Calculated properties

Si_In-H complex near the a-HfO$_2$/a-In$_2$O$_3$ interface, 3.1 Å deep in a-In$_2$O$_3$, measured from interface 1 by TASK (remark: one site in one model; the glass itself may hold the carrier; includes a wider rearrangement of the stack; the same calculation in HSE06 missed its lab check) -> transition level above valence band of amorphous In2O3 (+4/+2) 0.65 eV